First-principles data

When substitutional Ir on the Ge site in rutile germanium dioxide [P42/mnm] (μ_tot(q = 0) = 1 μB, μ_tot(q = -1) = 0 μB) is calculated with DFT-HSE06 (remark: such values missed their lab check), the E_rel (q = 0, from the q = -1 geometry) is 0.75 eV, the Huang–Rhys factor on the q = 0 potential energy surface, starting from the q = -1 structure is 9.2, the effective phonon frequency ħΩ for charge state 0 in the 0/-1 configuration coordinate diagram is 75 meV, the E_rel (q = -1, from the q = 0 geometry) is 0.75 eV, the Huang–Rhys factor on the q = -1 potential energy surface, starting from the q = 0 structure is 9.2 and the effective phonon frequency ħΩ for charge state -1 in the 0/-1 configuration coordinate diagram is 75 meV. We ran DFT-HSE06 on the F-Sc pair (F(O)–Sc(Hf)) in HZO (HfZrO4) [Pc] (polar orthorhombic phase, Hf and Zr in alternate (001) planes, charge +1, spin 1/2, on the O site with 2 Hf and 1 Zr at a mean 2.11 Å, about C1 symmetry, nucleus: Hf with 7 O at 2.02 to 2.26 Å, 3.18 Å from the atom with the most spin) (remark: a lower, rearranged state exists; the isotropic part lacks core polarization) and found that its ¹⁷⁷Hf isotropic hyperfine parameter a_iso is -1.94 MHz and its ¹⁷⁷Hf anisotropic hyperfine parameter b (A∥ = a + 2b) is 0.20 MHz. When the dissociation of adsorbed NH3 into adsorbed NH2 and H on Rh(211) with 1.7 preadsorbed Cp ligands per nm² (periodic surface cell of 1.78 square nanometres) is calculated with harmonic transition-state theory on r2SCAN+rVV10//rev-vdW-DF2 (remark: the same calculation in rev-vdW-DF2 missed its lab check on clean surfaces' barriers; the search may have missed a lower arrangement of the layer; the slab's lower magnetic state isn't used), the log10 k_fwd (s⁻¹) at 200 °C is 5.1, the log10 k_fwd (s⁻¹) at 300 °C is 6.3, the log10 k_fwd (s⁻¹) at 400 °C is 7.2 and the base-10 logarithm of the per-site reverse rate constant in s⁻¹ at 300 °C and unit coverages is 1.0. When an O atom (bonded to 2 In and 2 Zn; to 1 In and 3 Zn without the defect; 1.90 Å from the defect) at an O vacancy with one H 3.6 Å away (charge -1; as H on metal; the missing O was bonded to 1 In and 3 Zn; the metals nearest to the vacant site are In at 2.0 Å, Zn at 2.1 Å, In at 2.4 Å, In at 2.6 Å and Zn at 3.1 Å) in In-Zn-O in the amorphous phase (In:Zn at. ratio 1:1) is calculated with HSE06 on r2SCAN geometries (remark: such values missed their lab check; a learned potential made the glass; it may ionize in a larger cell; metals trap two of the electrons, and in HSE06 such forms are almost never as stable as charge +1), the ¹⁷O quadrupole coupling C_Q (eQV_zz/h) is 2.61 MHz. When the O-Si pair (O(N)–Si(B)) in h-boron nitride [P63/mmc] (at the measured lattice, charge +1, spin 1/2, about Cs symmetry, nucleus: B with 3 N at 1.44 to 1.45 Å, 3.21 Å from the atom with the most spin, mean of 2 alike) is calculated with r2SCAN on HSE06 geometries (remark: in a test radical the isotropic part was over 25% off the all-electron value), the ¹¹B Fermi contact term A_iso is -1.71 MHz and the axial part b of the boron-11 hyperfine tensor (where A∥ = a + 2b) is 1.08 MHz. When V_O near the interface of amorphous SiO2 deposited on monolayer MoS2 (4.5 Å into the amorphous SiO2 from interface 1, total charge 0, reaction: Si-Si + H2O → Si-OH + H-Si) is calculated with HSE06+D3(BJ) (remark: one path at one site in one model; may include a change elsewhere in the stack; the products have a lower arrangement; not checked against measurements), the final-state energy relative to the isolated neutral site and gas-phase H2O is -1.13 eV. We ran DFT-r2SCAN on Ir migration by the interstitial mechanism in Ta [Im-3m] (remark: not checked against measurements) and found that its transition-state solution energy of Ir, highest saddle, vs. elemental bulk Ir is 2.60 eV. We ran r2SCAN molecular dynamics on the recoil ejection of N from the surface of β-phase Si3N4(0001) functionalized with 6.0 NH2 nm⁻² and 6.0 NH nm⁻² (N atom 2.10 Å below the topmost atom, with 3 N-Si bonds to the surface, 13.11 eV recoil along the outward surface normal, 1.50 nm² cell, 0 K, single trajectory) and found that its potential energy gained by the system at time 4.08 fs is 1.42 eV, its potential energy gained by the system at time 8.67 fs is 5.25 eV, its potential energy gained by the system at time 13.68 fs is 8.57 eV, its potential energy gained by the system at time 23.83 fs is 10.60 eV, its potential energy gained by the system at time 38.83 fs is 11.98 eV and its potential energy gained by the system at time 67.33 fs is 11.57 eV.